Simulation summary

one Re atom on free-standing pristine monolayer 1H-WS2 was studied in RPBE on r²SCAN+rVV10 geometries (remark: not checked against measurements; assumes that the spin changes freely; a lower state that displaces an atom of the sheet isn't counted), where its barrier to pass through the sheet from its deepest site equals 2.71 eV. Within r²SCAN+rVV10, one Pd atom adsorbed on suspended graphene with an SW(55-77) defect (where it lands) (remark: this method missed its lab check) is found to have a distance from the sheet's mid-plane of 2.16 Å. the uncharged aqueous species [Ir(OH)4(H2O)2] (octahedral, doublet) was studied in B3LYP-D4/C-PCM with 12 explicit outer waters, where its mean bond length from Ir to hydroxide equals 1.983 Å, its mean bond length from Ir to water equals 2.095 Å, its mean number of hydrogen bonds donated to the outer waters equals 7 and its mean number of hydrogen bonds accepted from the outer waters equals 6.7. Within rev-vdW-DF2 on r²SCAN+rVV10 geometries, In adatom on free-standing 1L 1H-WSe2 with a WSe6 nanopore (one W and all six Se bonded to it absent) (remark: the same calculation in r2SCAN+rVV10 missed its lab check; the empty opening is metastable) is found to have a binding energy (at its deepest site, against the free atom, positive if bound) of 5.43 eV and an energy relative to an adatom on the pristine sheet (at its deepest site) of -4.72 eV. the dissociation of adsorbed (CH3)3CNH2 into adsorbed CH3C(CH2)(CH3)NH2 and H on Ni(111) was studied in optB88-vdW//rev-vdW-DF2 (remark: the same calculation in rev-vdW-DF2 missed its lab check), where its activation barrier from the adsorbed reactant equals 0.89 eV and its energy of the transition state relative to the gas-phase reactant equals -0.44 eV. Within HSE06, nitrogen at an interstitial site in IGZO (InGaZnO4) (P2/m, #10) (with its cations ordered, net spin 0 μB at charge +3 and 1 μB at charge +2) (remark: an unsure charge correction; such energies were too low in their lab check) is found to have a vertical emission energy if radiative (electron capture at charge +3) of 0.58 eV and a vertical photoionization energy (hole release from charge +3) of 2.44 eV. Within rev-vdW-DF2, solid Mo(C5H4tBu)2Cl2 (molecular crystal, space group P21) (remark: this method missed its lab check on differences between like compounds; probably too high, as the crystal has no thermal expansion or disorder) is found to have a sublimation entropy at 298 K and 1 bar of 229 J/(mol K). The etch step *Ga + *OH + HI(g) → *Ga-I + H2O(g) (HI turning OH into H2O) on OH/H-terminated GaN(10-10) (one OH per surface Ga, one H per surface N) (0.99 nm² cell) was studied in r²SCAN+rVV10 (remark: not checked against measurements), where its reaction energy (from the separated reactants to the separated products) equals -0.70 eV. Within r2SCAN, wurtzite GaN alloyed with Mg and W at 37.5% and 12.5% of the cation sites, respectively (stress-free, one quasi-random Ga24Mg18W6N48 cell) (remark: not checked against measurements) is found to have a lattice constant a of 3.304 Å and a lattice constant c of 5.213 Å. Within optB88-vdW//rev-vdW-DF2, the reaction Ru(chd)(CO)2* → Ru(CO)2* + chd* on Ru(0001) (chd: 1,3-cyclohexadiene) (remark: this method puts whole depositions too far uphill) is found to have a reaction energy (each species adsorbed separately) of -0.04 eV. Within r²SCAN+rVV10, tricarbonyl(trimethylenemethane)ruthenium adsorbed on a full inhibitor layer of HCOOH (bound by HCOOH + NH2* → CHO2* + NH3; 4.3 per nm²) on a-Si3N4 with 4.3 NH2/nm² and 4.3 NH/nm² (1.16 nm² cell) (remark: not checked against measurements; one patch of a glass that a learned potential made; the slab has a lower form) is found to have a molecular adsorption energy (negative if bound) of -0.63 eV. Within HSE06 on r²SCAN+rVV10 geometries, ZrO2 (polar orthorhombic Pca2₁) doped with Sr on 3.12% of the cation sublattice and charge-balanced by vacancies on 1.56% of O sites (clamped to the polar phase's (111) plane at -1% biaxial strain, in its own lowest orientation, one quasi-random Zr31SrO63 cell) (remark: not checked against measurements) is found to have a calculated band gap (counting any defect levels) of 5.08 eV. Within PW6B95-D3(BJ)//ωB97X-D3(BJ), the vapor-phase conversion of MoO2Br2 and SiH2Cl2 into MoH(O)2Br and SiHBrCl2 by exchange of ligands (remark: not checked against measurements) is found to have a reaction enthalpy at 298 K of 49.7 kJ/mol. Within rev-vdW-DF2//r²SCAN+rVV10, the reaction [C4H9O3P]H* + MoO2Cl2 → [C4H9O3P]MoO2Cl* + HCl at a full inhibitor layer of butylphosphonic acid (bound by BuPO3H2 + OH* → PC4H10O3* + H2O; 3.3 per nm²) on a-HfO2 slab with 6.7 surface OH per nm² (1.19 nm² cell) (remark: not checked against measurements; an unconfirmed saddle; one patch of a glass that a learned potential made) is found to have a transition-state energy (relative to the separated reactants) of 0.27 eV and an activation barrier (from the adsorbed state) of 0.78 eV. Within rev-vdW-DF2, an ordered monolayer of the alcohol C8H18O (R-OH → RO* + H*, R = octyl, H* on a surface anion) on bare α-Al2O3(0001) slab (3.41 molecules per nm², 2 per cell) (remark: not checked against measurements; protons moved, so the layer isn't quite the equation's product; a surface atom has sunk, which raises the work function, and another form may be as low) is found to have a reaction energy per molecule (from the uncoated surface and the gas, negative if favourable) of -2.28 eV and a reaction energy per area (from the uncoated surface and the gas, negative if favourable) of -7.8 eV/nm². the gas-phase reaction Ni(acac)2 → Ni(CH3C(O)CHCO)(acac) + CH3 (acac: acetylacetonate) was studied in r²SCAN-D4//PBE0-D3(BJ) (remark: not checked against measurements; the program warned about an electronic state; a ground state's spin is unsure), where its reaction enthalpy at 298 K equals 278.5 kJ/mol. Within r²SCAN+rVV10, EtOH adsorbed on a free monolayer of WSe2 (coverage 0.66 per nm², intact) is found to have a net Bader charge on the adsorbate of -0.01 e and a vacuum level shift on adsorption of -0.10 eV. Within B3LYP-D4/C-PCM, the third transition state in the aqueous cleavage of the Si-Si bond of Si(OSiH3)3-SiH3 (a cluster model of silicon under its native oxide) by OH⁻ (3 further explicit waters, etchant at 1 mol/L, associative path; at this point: H transfer) is found to have a Si-Si distance (bond to the leaving group) of 3.969 Å and a magnitude of the imaginary frequency of 686 cm-1. Within r²SCAN molecular dynamics, one impact of a neutral 5 eV H atom on amorphous SiO2 with free OH at a surface density of 1.4 groups/nm² (incident along the normal, aimed at a point 0.1 Å from the highest Si atom, on a line that passes 1.28 Å from O at the top and 1.96 Å from H 0.1 Å above the top, slab at 0 K, depths below the host's highest atom, negative above it) (remark: one trajectory, not a mean; a learned potential made the glass) is found to have a gain in potential energy (at 0.3 fs) of -0.02 eV, a gain in potential energy (at 2.3 fs) of 0.01 eV, a gain in potential energy (at 4.4 fs) of 0.27 eV, a gain in potential energy (at 6.6 fs) of 1.21 eV, a gain in potential energy (at 9.4 fs) of 4.40 eV and a gain in potential energy (at 10.3 fs) of 3.23 eV. Within HSE06 on r²SCAN+rVV10 geometries, Yb in place of Hf at the 180° domain wall on (010) in polar orthorhombic (Pca21) Hf0.5Zr0.5O2 (with the tetragonal pattern reversed and the polar layers in register, which is locally Pbca, cations ordered in planes that alternate along c, charge -1, defect at (0, 0, 0) of the non-polar parent's cell, one defect per 53 Å² of wall, wall moving with oxygen crossing the cation plane) (remark: not checked against measurements; uncorrected for its images' field, which can attract the wall) is found to have a barrier for the wall to step through the defect (easier direction) of 0.966 eV, a barrier for the wall to step through the defect (harder direction) of 0.985 eV, a highest overall climb for the wall to pass the defect (easier direction) of 0.966 eV and a highest overall climb for the wall to pass the defect (harder direction) of 0.985 eV. Within r²SCAN with HSE06 band edges, carbon substituting for aluminum in YAG (yttrium aluminum garnet) (on the 24d site with 4 O neighbours at a mean 1.77 Å) (remark: a further charge may be stable; this method missed its lab check) is found to have a highest stable charge of 1 e and a lowest stable charge of -1 e. Within r²SCAN+rVV10, rutile-phase TiO2 containing 1 Mg in place of Ti and 1 vacant O site per 8 formula units (lowest arrangement found, (110) film clamped to the lattice of SnO2, space group P1) (remark: not checked against measurements; for one orientation of the dopants) is found to have a mean bond length of Mg of 2.052 Å, a shortest bond of Mg of 2.006 Å, an effective coordination number of Mg of 5, a largest displacement of Mg from its ideal site of 0.23 Å, a mean bond length of Ti of 1.909 Å and a shortest bond of Ti of 1.747 Å. cyclo[CCH2CH2CCHCH2CH2CH]* → cyclo[CCCH2CH2CCHCH2CH2]* + H* on Ir(211) was studied in harmonic transition-state theory on RPBE//rev-vdW-DF2, where its log10 of the forward rate constant in s⁻¹ (200 °C) equals 13.0, its log10 of the forward rate constant in s⁻¹ (300 °C) equals 13.1, its log10 of the forward rate constant in s⁻¹ (400 °C) equals 13.1 and its log10 of the backward rate constant in s⁻¹ (300 °C, per site at unit coverages) equals 4.5. the intermediate in the aqueous cleavage of the Ge-O bond of Ge(OH)3-OGe(OH)3 (a cluster model of GeO2) by water (helped by NH3) (3 further explicit waters, etchant at 1 mol/L, associative path; at this point: adduct) was studied in B3LYP-D4/C-PCM, where its Ge-O distance (bond to the leaving group) equals 1.911 Å. Within r²SCAN+rVV10//rev-vdW-DF2, the reaction Ni(CH2CHCH)* → Ni* + CH2CHCH* on Ni/Si-terminated NiSi(111) (remark: the same calculation in rev-vdW-DF2 missed its lab check; the saddle has no imaginary mode on a rigid slab) is found to have an activation barrier from the adsorbed reactant of 0.59 eV. Within optB88-vdW//r²SCAN+rVV10, the reaction Hf(NMe2)4 → Hf(NMe2)3* + NMe2* (Hf(NMe2)4 = tetrakis(dimethylamido)hafnium) at a full inhibitor layer of 1,3-dimethylimidazol-2-ylidene (bound by IMe → C5H7N2* + ½ H2; 3.4 per nm²) on clean (111) surface of copper (1.48 nm² cell) (remark: not checked against measurements; from a constrained structure, not a true saddle; the inhibitors move aside, over an unknown barrier) is found to have a transition-state energy (relative to the separated reactants) of 2.88 eV and an activation barrier (from the adsorbed state) of 3.82 eV. the reaction Cu(hfac)2* → Cu(hfac)* + hfac* on Al-terminated θ-CuAl2(001) precovered with 0.5 hfac per nm² (1.83 nm² cell, hfac: hexafluoroacetylacetonate) was studied in RPBE//rev-vdW-DF2 (remark: the surface itself rearranges; no saddle was found on the path; the top lies below the separated reactants or products), where its energy of the proposed path's top relative to the gas-phase reactant equals -2.76 eV and its energy of the proposed path's top less that on the clean surface, both relative to the gas equals 0.23 eV. Mo_W at a ⟨100⟩-type edge dislocation in tungsten (W) (Im-3m, #229) (Burgers vector ⟨100⟩, line along ⟨011⟩, glide plane (011), one defect per 8.9 Å of line) was studied in RPBE on PBEsol geometries (remark: the same calculation in r2SCAN missed its lab check), where its binding energy to the dislocation (positive if they attract) equals 0.21 eV. the dissociation of adsorbed MoF5 into adsorbed MoF4 and F on Mo(111) was studied in harmonic transition-state theory on RPBE//rev-vdW-DF2 (remark: it probably has a faster way to split; no saddle, as the path falls straight to the products; a reactant or product has no intact minimum; further bonds break past the saddle), where its log10 of the reaction probability per collision from the gas (300 °C) equals 0.0. Carbon substituting for boron in zincblende boron arsenide (neutral, 1 unpaired electron, 1e20 defects/cm³) was studied in r²SCAN + T-matrix and Boltzmann transport (remark: this method missed its lab check; leaves out scattering by the defect's spin or reorientation; rough, as its electronic state depends on the k-points; sensitive to a small gap between the defect's levels), where its mean phonon-defect scattering rate (1.5 THz) equals 0.17 ns⁻¹, its mean phonon-defect scattering rate (2 THz) equals 0.57 ns⁻¹, its mean phonon-defect scattering rate (3 THz) equals 3.9 ns⁻¹, its mean phonon-defect scattering rate (4 THz) equals 21 ns⁻¹, its mean phonon-defect scattering rate (6 THz) equals 33 ns⁻¹ and its mean phonon-defect scattering rate (8 THz) equals 35 ns⁻¹. C2H5* → CH3* + CH2* on Rh(211) was studied in optB88-vdW//rev-vdW-DF2 (remark: not checked against measurements), where its reaction energy (each species adsorbed separately) equals -0.02 eV. Within scalar-relativistic r²SCAN, a free pair of neutral rhodium and gold atoms (lowest electronic state found) is found to have a highest occupied orbital energy (0.9 Å apart) of -4.97 eV, a highest occupied orbital energy (1 Å apart) of -4.75 eV, a highest occupied orbital energy (1.1 Å apart) of -5.03 eV, a highest occupied orbital energy (1.2 Å apart) of -4.85 eV, a highest occupied orbital energy (1.3 Å apart) of -4.22 eV and a highest occupied orbital energy (1.4 Å apart) of -3.73 eV.